Simulation summary

GdKSiTe4 [#4] / r²SCAN+rVV10 / mass density: 5.07 g/cm^3 / formation energy with respect to competing phases: 8 meV/atom / E_coh: 3.83 eV per atom
Ba4Sb2S9 [#82] / r²SCAN+rVV10 / total magnetic moment per atom: 0.0 Bohr magnetons per atom